Simulation summary

With HSE03, we obtain for titanium(IV) chloride in No. 13 (lattice fixed to that of HfCl₄) a theoretical Eg of 3.39 eV.
Calculations on Na₃SI in No. 160 with PBE yield a mean atomic volume of 30.3 A^3/atom.
With MACE-MPA-0 (machine-learned potential), we obtain for SnGe₃Te₄ in No. 65 a mean atomic volume of 28.4 A^3/atom.
With PBEsol, we obtain for WNb in No. 11 a ⟨dNN⟩ (Nb site, 8-fold coordination) of 2.778 Å.